Calculated properties

intermetallic V₂Ni₉Cu (No. 123) by r²SCAN -> G 101 GPa, elastic modulus 265 GPa, Poisson's coefficient ν 0.31, density 8.90 g/cc, K 229 GPa, elastic anisotropy (universal index) 1.0
Cs3Pb2P7O21 (P-1) by r2SCAN shifted to the HSE06 gap with spin–orbit coupling -> threshold energy for direct absorption of 1 per micrometer 5.68 eV, calculated absorption threshold measured from the band-gap energy 0.01 eV, threshold energy for direct absorption of 10 per micrometer 5.75 eV, direct contribution to the absorption coefficient at 589 nm 0.00 per μm, ideal solar cell efficiency η (thickness L = 0.5 μm, direct absorption) 0.0 %
MnO₂Se₂Y₂ (No. 115) by r²SCAN -> average Bader volume per Y atom 13.6 Å^3, average Bader volume per Mn atom 14.7 Å^3, average Bader volume per O atom 12.7 Å^3, average Bader volume per Se atom 32.9 Å^3
strontium palladium indium germanide SrPdIn₂Ge (No. 107) by r²SCAN -> DOS at the Fermi level 0.34 per eV per atom
tantalum copper germanide TaCuGe₂ (No. 129) by r²SCAN -> N(E_F) including spin-orbit coupling 0.21 per eV per atom
C₁₆H₁₁Cl₂NO₄ (No. 2) by r2SCAN+rVV10 shifted to the HSE06 gap -> refractive index for 589 nm light polarised at an angle of 36° to the a-axis 1.74, 589 nm refractive index along an indicatrix axis inclined at 43° to b 1.84, refractive index for 589 nm light polarised at an angle of 54° to the a-axis 2.10
intermetallic Ni₃Bi₄ (No. 12) by r²SCAN -> Drude plasma energy ħΩ_p 4.91 eV, rms Fermi velocity ⟨v_F²⟩^(1/2) 5.86 ×10⁵ m/s, product of resistivity and mean free path 12.9 ×10⁻¹⁶ Ω m², lowest free-carrier plasma energy 3.78 eV, maximum plasma frequency 5.76 eV, ρ_0λ along the best axis 10.1 ×10⁻¹⁶ Ω m²
C₇H₅BrClNO₂ (No. 1) by HSE06 -> calculated band gap 4.40 eV
K2Na2CeO4 (C2/m) by r²SCAN -> size of the Na NMR quadrupolar coupling C_Q 4.18 MHz, highest zero-field quadrupole resonance frequency of the Na nuclei 2.39 MHz, EFG V_zz (Ce) 20.4 ×10²¹ V/m², EFG asymmetry (Ce) 0.03
ordered Cs₀.₅Li₀.₅ReO₄ (No. 164) by r²SCAN -> ΔE_hull 12 meV atom⁻¹, atomization energy per atom 5.35 eV/atom, density 4.63 g/cc, heat of formation with spin-orbit effects included -2.003 eV/atom
vanadium gold antimonide V₆AuSb (No. 200), 121Sb Mössbauer parameters by r²SCAN -> antimony isomer shift referenced to InSb 3.15 mm/s, Sb quadrupole interaction eQV_zz -1.01 mm/s, EFG V_zz (Sb) 2.30 ×10²¹ V/m², EFG asymmetry (Sb) 0.00
barium samarium nickel oxide BaSm₂NiO₅ (No. 71) by r2SCAN+U -> total magnetization excluding 4f moments 0.00 μB per formula unit
C₈H₁₀CoN₄O₆S₂ (No. 2) by r2SCAN+rVV10 -> G 14.2 GPa, elastic modulus 37.3 GPa, Poisson's coefficient ν 0.32, density 2.11 g/cc, K 29.2 GPa, elastic anisotropy (universal index) 5.7
chromium vanadium oxide CrV₅O₁₂ (No. 5) by r2SCAN+U -> average Bader volume per Cr atom 8.2 Å^3, average Bader volume per V atom 7.7 Å^3, average Bader volume per O atom 15.3 Å^3
calcium hafnium zirconium arsenide Ca₃Hf₂ZrAs₆ (No. 12) by r²SCAN -> wavelength at the reflectance minimum 440 nm, R_min at the reflectivity dip 28 %
Hf2AuAl3 (R-3m) by r²SCAN -> formation enthalpy -0.59 eV/atom
C₉H₁₂N₂O₄ (No. 4) by r2SCAN+rVV10 -> mean atomic volume 8.6 A^3/atom
plutonium antimonide Pu₃Sb (No. 221) by r2SCAN+rVV10 -> occupation n_6d per Pu atom 2.1, Pu 6d-band center vs. E_F (occupied states) -2.42 eV, occupation n_5f per Pu atom 5.5, Pu 5f-band center vs. E_F (occupied states) -1.17 eV, occupation n_5s per Sb atom 1.2, Sb 5s-band center vs. E_F (occupied states) -9.98 eV
Ni4AlSi (Pmc21) by r²SCAN -> real part of the dielectric constant at a wavelength of 633 nm -6.2, imaginary part of the relative permittivity at 633 nm 17
intermetallic AgAu₅ (No. 65) by r²SCAN -> wavelength at the reflectance minimum 420 nm, R_min at the reflectivity dip 40 %
Ti4IrGa (C2/m) by r²SCAN -> Drude plasma energy ħΩ_p 3.34 eV, rms Fermi velocity ⟨v_F²⟩^(1/2) 3.21 ×10⁵ m/s, product of resistivity and mean free path 15.0 ×10⁻¹⁶ Ω m², lowest free-carrier plasma energy 2.45 eV, maximum plasma frequency 4.29 eV, ρ_0λ along the best axis 9.60 ×10⁻¹⁶ Ω m²
InSnICl2 (P1) by r2SCAN+rVV10 -> distance between the nearest tin and chlorine atoms 2.63 angstrom, distance between the nearest tin and iodine atoms 2.94 angstrom, distance between the nearest indium and chlorine atoms 2.95 angstrom
intermetallic La₃Rh₂AgIn₃ (No. 189) by r²SCAN -> Drude plasma energy ħΩ_p 3.43 eV, rms Fermi velocity ⟨v_F²⟩^(1/2) 4.00 ×10⁵ m/s, product of resistivity and mean free path 18.2 ×10⁻¹⁶ Ω m², lowest free-carrier plasma energy 2.39 eV, maximum plasma frequency 4.89 eV, ρ_0λ along the best axis 9.49 ×10⁻¹⁶ Ω m²
Y2RuRh3Si4 (P-4m2) by r²SCAN -> average Bader volume per Y atom 14.7 Å^3, average Bader volume per Ru atom 19.3 Å^3, average Bader volume per Rh atom 19.3 Å^3, average Bader volume per Si atom 14.3 Å^3
CsCd2Zn2As3 (P4mm) by r2SCAN+rVV10 -> EFG V_zz (Zn) -4.70 ×10²¹ V/m², EFG asymmetry (Zn) 0.32, size of the Zn NMR quadrupolar coupling C_Q 13.9 MHz, highest zero-field quadrupole resonance frequency of the Zn nuclei 4.08 MHz
intermetallic MgPd₁₄Au (No. 38) by r²SCAN -> EFG V_zz (Mg) -0.24 ×10²¹ V/m², EFG asymmetry (Mg) 0.78, size of the Mg NMR quadrupolar coupling C_Q 1.17 MHz, highest zero-field quadrupole resonance frequency of the Mg nuclei 0.320 MHz
intermetallic VMnFe (No. 156) by r²SCAN -> net magnetization 0.84 T, spin polarization at the Fermi level -3 %
calcium silver chloride CaAg₆Cl₈ (No. 147) by r2SCAN+rVV10 -> mean atomic volume 22.5 A^3/atom
CP₃Sc₈Te₃ (No. 166) by r²SCAN -> Te 5s-band center vs. E_F (occupied states) -12.24 eV, occupation n_5p per Te atom 4.7, Te 5p-band center vs. E_F (occupied states) -3.83 eV
ordered Hf₀.₂Zr₀.₈N (No. 87) by r²SCAN -> ρλ figure of merit along the worst transport axis 8.89 ×10⁻¹⁶ Ω m²
barium manganese tantalum oxide Ba₂MnTaO₆ (No. 139) by r2SCAN+U -> avg. Bader charge (Ba) 1.59 e, avg. Bader charge (Mn) 1.85 e, avg. Bader charge (Ta) 2.95 e, avg. Bader charge (O) -1.33 e
titanium tantalum selenide TiTaSe (No. 129) by r2SCAN+rVV10 -> imaginary part of the interband dielectric function at 0.5 eV 23, imaginary part of the interband dielectric function at 0.75 eV 17, imaginary part of the interband dielectric function at 1 eV 32, imaginary part of the interband dielectric function at 1.25 eV 24, imaginary part of the interband dielectric function at 1.5 eV 14, imaginary part of the interband dielectric function at 2 eV 13